PBE0-D3(BJ)//ωB97X-D3(BJ) run on gas-phase dissociative ionization e⁻ + GeCl(NMe2)2 → GeCl(NMe2)⁺ + NMe2 + 2 e⁻ (remark: not checked against measurements) finished: thermodynamic threshold (T = 0 K) = 9.17 eV
ωB97M-V//ωB97X-D3(BJ) run on dissociative electron ionisation of isolated Si(SiH3)3 (products: Si(SiH3)2, SiH3⁺, 2 e⁻) (remark: not checked against measurements) finished: thermodynamic threshold (T = 0 K) = 10.52 eV
ωB97M-V//ωB97X-D3(BJ) run on dissociative electron capture by gaseous AlF(NH2)2 to give Al(NH2)2⁻ and atomic fluorine (remark: not checked against measurements) finished: thermodynamic threshold (T = 0 K) = 5.83 eV
ωB97M-V//ωB97X-D3(BJ) run on process Ti(SiH3)Cl3(g) + e⁻ → Ti(SiH3)Cl2(g) + Cl⁺(g) + 2e⁻ (remark: not checked against measurements) finished: thermodynamic threshold (T = 0 K) = 17.13 eV